DFT results

CsBa2 (space group #194) / DFT (PBE) (remark: doubtful: it includes the strain energy of another functional's geometry) / enthalpy of formation: 0.2 eV/atom
Sn2BrI3 (space group P3m1) / SevenNet-l3i5+D3(BJ) (machine-learned potential) / enthalpy of formation: -0.9 eV/atom
ordered AlP0.4As0.4Sb0.2 (space group #160) / DFT (LDA) / enthalpy of formation: -0.5 eV/atom
Hf2Rh3Pt3B2 (space group #99) / DFT (PBE) / enthalpy of formation: -0.7 eV/atom
Ga3P2As (space group #156) / DFT (PBEsol) / enthalpy of formation: -0.4 eV/atom
Al2Cu (space group #123) / DFT (PBEsol) / enthalpy of formation: 0.0 eV/atom; vs experiment: Al2Cu (θ, I4/mcm): formation enthalpy = -40.2 kJ/mol
ordered Ba0.5Sr0.5ZrO3 (space group #123) / DFT (PBEsol) / enthalpy of formation: -3.4 eV/atom
Y4AlN5 (space group #166) / DFT (PBE) (remark: doubtful: it includes the strain energy of another functional's geometry) / enthalpy of formation: -1.5 eV/atom